Computed values

AlGaN (Al fraction 0.125)/AlGaN (Al fraction 0.0625) heterojunction, (10−10) orientation, at the in-plane lattice constant of GaN
functional: HSE06 with spin–orbit coupling
electron barrier from Al₀.₁₂₅Ga₀.₈₇₅N into Al₀.₀₆₂₅Ga₀.₉₃₇₅N: -0.0636 eV
computed energy gap of Al₀.₁₂₅Ga₀.₈₇₅N: 3.42 eV
computed energy gap of Al₀.₀₆₂₅Ga₀.₉₃₇₅N: 3.32 eV

ZnMgSe (Zn fraction 0.5)/MgSe heterojunction, (001) orientation, at the in-plane lattice constant of InP
functional: HSE06 with spin–orbit coupling
electron barrier from Zn₀.₅Mg₀.₅Se into MgSe: 0.260 eV
hole barrier from Zn₀.₅Mg₀.₅Se into MgSe: 0.500 eV
computed energy gap of Zn₀.₅Mg₀.₅Se: 2.76 eV
computed energy gap of MgSe: 3.52 eV

P63/mmc Ta4AlC3(0001) on P21/c La2Si2O7(011)
functional: r²SCAN+rVV10
shortest nearest-neighbour distance across the interface: 2.23 Å
interface dipole: 2.87 eV

trigonal Pr₂O₂S(0001)/rock-salt MgO(100) interface
functional: r²SCAN+rVV10 with HSE06 band edges
remark: 4f levels left out
hole barrier from Pr₂O₂S into MgO: 0.882 eV
electron barrier from MgO into Pr₂O₂S: -1.93 eV

F-43m CdSe(111)A on R-3m Cs2O(0001)
functional: r²SCAN+rVV10
work of separation W_sep: 0.369 J m-2
shortest nearest-neighbour distance across the interface: 3.93 Å
interface dipole: 1.49 eV

tetragonal TiH₂(101) on bcc W(110)
functional: r²SCAN+rVV10
work of separation W_sep: 3.83 J m-2
shortest nearest-neighbour distance across the interface: 1.88 Å
contact potential difference (CPD): -0.885 eV

cubic ScAs(100) on rock-salt PaN(100)
functional: r²SCAN+rVV10
work of separation W_sep: 1.64 J m-2
shortest nearest-neighbour distance across the interface: 2.88 Å
contact potential difference (CPD): 1.64 eV

monolayer HfNCl stacked on monolayer GeSe
functional: r²SCAN+rVV10 with HSE06 band edges
electron barrier from GeSe into HfNCl: -0.929 eV

film of Co(0001) on spinel-structured MgAl₂O₄(001)
functional: r²SCAN+rVV10
interfacial spacing d: 2.28 Å

orthorhombic Gd₃NbO₇(010) on kesterite Cu₂ZnSnS₄(001)
functional: r²SCAN+rVV10
shortest nearest-neighbour distance across the interface: 1.67 Å

rhombohedral Ba₃Nb₂O₈(0001)/tetragonal AgAlSe₂(103) interface
functional: r²SCAN+rVV10 with HSE06 band edges
hole barrier from Ba₃Nb₂O₈ into AgAlSe₂: -1.04 eV
electron barrier from AgAlSe₂ into Ba₃Nb₂O₈: 2.84 eV

film of Cr(110) on ZrO₂(001) (baddeleyite type)
functional: r²SCAN+rVV10
interfacial spacing d: 1.48 Å

cubic CuBr(111)A/rhombohedral Al₂O₃(0001) interface
functional: r²SCAN+rVV10 with HSE06 band edges
hole barrier from CuBr into Al₂O₃: 2.25 eV
electron barrier from Al₂O₃ into CuBr: -3.76 eV

tetragonal NbAs(101) on cubic HfO₂(111)
functional: r²SCAN+rVV10
shortest nearest-neighbour distance across the interface: 2.07 Å
interface dipole: 0.328 eV

Pnma SrZrO3(001) on P42/mnm SnO2(100)
functional: r²SCAN+rVV10
shortest nearest-neighbour distance across the interface: 2.00 Å
interface dipole: -1.53 eV

cubic TmMg(100) on half-Heusler NbFeSb(100)
functional: r²SCAN+rVV10
remark: this method failed a lab check: work of separation
work of separation W_sep: 2.93 J m-2